monoclinic ZrO2 (space group P21/c), In on Zr's site, charge 0, spin 1/2, about C1 symmetry, nucleus: Zr with 7 O at 2.06 to 2.28 Å, 2.13 Å from the atom with the most spin; PBEsol on HSE06 geometries (remark: a lower, rearranged state exists; the isotropic part is numerically unsure by about 3 MHz; the isotropic part lacks core polarization); isotropic ⁹¹Zr hyperfine coupling a: 6.95 MHz
beta-Si3N4 (space group P63/m), C on Si's site next to Ge on Si's site, in its lowest form at each charge; DD-r2SCAN (remark: the supercell may bias an open shell's anisotropy; not checked against measurements); lowest principal value of the elastic dipole (positive if it expands the crystal) (charge -1, Fermi level at the valence band top): -8.0 eV; middle principal value of the elastic dipole (positive if it expands the crystal) (charge -1, Fermi level at the valence band top): -3.8 eV; highest principal value of the elastic dipole (positive if it expands the crystal) (charge -1, Fermi level at the valence band top): 13.3 eV